Formula	System	Theory	Remark	¹¹⁵In C_Q [MHz]
reduced-density amorphous InGaZnO4 (ρ = 4.75 g cm⁻³)	In atom (bonded to 5 O; to 6 O without the defect; 3.20 Å from the defect) at an O vacancy holding two H (charge 0; as two H on metals; the missing O was bonded to 2 In and 1 Zn; nearest metals In at 2.1 Å, In at 2.5 Å, Zn at 2.5 Å, Zn at 2.6 Å and Zn at 3.7 Å)	LAK on r2SCAN geometries	such values missed their lab check, which had only other elements; a learned potential made the glass	107